Calculated properties

PET-OMat-S (machine-learned potential) run on Hf-Pd-Sn compound HfPd6Sn (P4/mmm) finished: Voigt–Reuss–Hill shear modulus = 70.66 GPa, Hill Young's modulus EH = 184.4 GPa, elastic stiffness c11 = 232.4 GPa, elastic stiffness c12 = 121.8 GPa, elastic stiffness c13 = 120.8 GPa, elastic stiffness c33 = 225.9 GPa
PET-OMAD-S (machine-learned potential) run on Hg3Cd4Se3Te4 (R3m) finished: Voigt–Reuss–Hill shear modulus = 12.88 GPa, Hill Young's modulus EH = 35.26 GPa, elastic stiffness c11 = 66.87 GPa, elastic stiffness c12 = 36.11 GPa, elastic stiffness c13 = 31.39 GPa, elastic stiffness c33 = 70.68 GPa
PET-OMat-S (machine-learned potential) run on MgIn2ZnSn2 (Ibam) finished: Voigt–Reuss–Hill shear modulus = 7.12 GPa, Hill Young's modulus EH = 20.15 GPa, Voigt-Reuss-Hill Poisson ratio ν_VRH = 0.414, polycrystalline longitudinal elastic wave velocity vl = 2.858 km/s, polycrystalline transverse sound velocity = 1.092 km/s, Debye temperature from elastic wave velocities = 124.8 K
SevenNet-l3i5 (machine-learned potential) run on Mn6BGe2 (P-62m) (remark: doubtful: it relaxed to a cell whose proportions differ from the given one's by over 8%) finished: Voigt–Reuss–Hill shear modulus = 52.33 GPa, Hill Young's modulus EH = 140.5 GPa, elastic stiffness c11 = 209.9 GPa, elastic stiffness c12 = 145.3 GPa, elastic stiffness c13 = 116.2 GPa, elastic stiffness c33 = 177.6 GPa
PBEsol run on Mo-Pt-Mn compound Mo5Pt4Mn (P4/mmm) finished: Voigt–Reuss–Hill shear modulus = 149.0 GPa, Hill Young's modulus EH = 383.0 GPa, elastic stiffness c11 = 576.6 GPa, elastic stiffness c12 = 101.3 GPa, elastic stiffness c13 = 213.9 GPa, elastic stiffness c33 = 459.5 GPa
r²SCAN run on strontium osmium bismuth oxide (Sr2OsBiO6) (R-3) finished: Voigt–Reuss–Hill shear modulus = 36.75 GPa, Hill Young's modulus EH = 101.2 GPa, elastic stiffness c11 = 228.7 GPa, elastic stiffness c12 = 123.7 GPa, elastic stiffness c13 = 91.14 GPa, elastic stiffness c33 = 184.6 GPa
SevenNet-0+D3(BJ) (machine-learned potential) run on MgSbSe3 (R-3) finished: Voigt–Reuss–Hill shear modulus = 9.47 GPa, Hill Young's modulus EH = 25.15 GPa, elastic stiffness c11 = 55.95 GPa, elastic stiffness c12 = 28.08 GPa, elastic stiffness c13 = 17.10 GPa, elastic stiffness c33 = 20.74 GPa
EAM (force field) run on Ti4CoAu (P4/mmm) (remark: doubtful: it relaxed to a cell whose proportions differ from the given one's by over 8%) finished: Voigt–Reuss–Hill shear modulus = 32.66 GPa, Hill Young's modulus EH = 89.61 GPa, elastic stiffness c11 = 154.4 GPa, elastic stiffness c12 = 78.31 GPa, elastic stiffness c13 = 113.0 GPa, elastic stiffness c33 = 138.3 GPa
PET-OMat-S (machine-learned potential) run on Y2Co2CPb2 (C2/m) finished: Voigt–Reuss–Hill shear modulus = 31.43 GPa, Hill Young's modulus EH = 82.55 GPa, Voigt-Reuss-Hill Poisson ratio ν_VRH = 0.313, polycrystalline longitudinal elastic wave velocity vl = 3.646 km/s, polycrystalline transverse sound velocity = 1.901 km/s, Debye temperature from elastic wave velocities = 234.5 K
PBEsol run on ordered CdS0.4Se0.4Te0.2 (P1) finished: Voigt–Reuss–Hill shear modulus = 26.32 GPa, Hill Young's modulus EH = 67.02 GPa, maximum zone-centre vibrational frequency of the computational cell = 246.7 cm-1, energy relative to the ordered C2/m structure = -1.136 meV per atom, Voigt-Reuss-Hill Poisson ratio ν_VRH = 0.273, polycrystalline longitudinal elastic wave velocity vl = 3.534 km/s
SevenNet-0 (machine-learned potential) run on Ce-Pd-In compound CePd2In (Fm-3m) (remark: doubtful: the cell is unstable against strain in DFT) finished: Voigt–Reuss–Hill shear modulus = 13.81 GPa, Hill Young's modulus EH = 39.59 GPa, elastic stiffness c11 = 105.5 GPa, elastic stiffness c12 = 95.93 GPa, elastic stiffness c44 = 27.06 GPa, Voigt-Reuss-Hill Poisson ratio ν_VRH = 0.433
MACE-MPA-0+D3(BJ) (machine-learned potential) run on YSeCl (Pmmn) finished: Voigt–Reuss–Hill shear modulus = 13.54 GPa, Hill Young's modulus EH = 34.77 GPa, Voigt-Reuss-Hill Poisson ratio ν_VRH = 0.284
MACE-MPA-0 (machine-learned potential) run on zirconium tungsten tantalum carbide (ZrW2TaC4) (C2/m) finished: Voigt–Reuss–Hill shear modulus = 156.5 GPa, Hill Young's modulus EH = 396.3 GPa, Voigt-Reuss-Hill Poisson ratio ν_VRH = 0.267, polycrystalline longitudinal elastic wave velocity vl = 6.226 km/s, polycrystalline transverse sound velocity = 3.512 km/s, Debye temperature from elastic wave velocities = 519.0 K
PET-OMat-S (machine-learned potential) run on In4Al2N3P3 (P3m1) finished: Voigt–Reuss–Hill shear modulus = 30.22 GPa, Hill Young's modulus EH = 81.15 GPa, elastic stiffness c11 = 117.4 GPa, elastic stiffness c12 = 62.97 GPa, elastic stiffness c13 = 63.63 GPa, elastic stiffness c33 = 168.3 GPa
r²SCAN run on PbSr2O2S2 (C2/m) finished: Voigt–Reuss–Hill shear modulus = 26.35 GPa, Hill Young's modulus EH = 69.00 GPa, Voigt-Reuss-Hill Poisson ratio ν_VRH = 0.309, polycrystalline longitudinal elastic wave velocity vl = 4.198 km/s, polycrystalline transverse sound velocity = 2.207 km/s
rev-vdW-DF2 run on Sc2Se3 (scandium(III) selenide) (Pnma) finished: Voigt–Reuss–Hill shear modulus = 39.76 GPa, Hill Young's modulus EH = 101.9 GPa, median photon energy hν for optical transitions = 3.127 eV, Voigt-Reuss-Hill Poisson ratio ν_VRH = 0.281, polycrystalline longitudinal elastic wave velocity vl = 5.018 km/s